Computed values

When a defect pair of a substitutional aluminum impurity at the silicon site and an oxygen vacancy in low quartz (SiO₂) (charge 0, spin 1/2, about C1 symmetry, nucleus: O with 1 Si at 1.60 Å and 1 Al at 1.68 Å, 3.35 Å from the atom with the most spin) is calculated with r2SCAN on HSE06 geometries (remark: this charge is never the stable one), the quadrupolar coupling constant χ of oxygen-17 is -3.49 MHz and the Voronoi spin population of the atom is 0.034 electrons.
When a substitutional silicon impurity at the hafnium site in HfO₂ (Pca2₁) (charge -1, spin 1/2, about C1 symmetry, nucleus: O with 1 Si at 1.70 Å and 2 Hf at 2.09 to 2.24 Å, 1.7 Å from the atom with the most spin) is calculated with DD-PBE0 on HSE06 geometries (remark: the electron may be partly the host's own; the sign means little, as η is near 1), the quadrupolar coupling constant χ of oxygen-17 is -3.50 MHz.
We ran r2SCAN on HSE06 geometries on a defect pair of hydrogen at an interstitial site and an oxygen interstitial in InGaZnO₄ (P2/m) (Ga and Zn ordered in rows, charge 0, spin 1/2, about C1 symmetry, nucleus: O with 1 H at 0.97 Å, 1 Ga at 1.86 Å and 2 Zn at 1.97 to 2.20 Å, part of the defect, 2.23 Å from the atom with the most spin) (remark: this charge is never the stable one) and found that its quadrupolar coupling constant χ of oxygen-17 is -5.12 MHz and its Voronoi spin population of the atom is 0.138 electrons.
When a defect pair of an oxygen interstitial and an oxygen interstitial in sapphire (Al₂O₃) (charge +1, spin 1/2, about C1 symmetry, nucleus: O with 1 O at 1.39 Å and 2 Al at 1.79 to 1.84 Å, part of the defect, 3.36 Å from the atom with the most spin) is calculated with r2SCAN on HSE06 geometries, the quadrupolar coupling constant χ of oxygen-17 is -18.8 MHz and the Voronoi spin population of the atom is 0.015 electrons.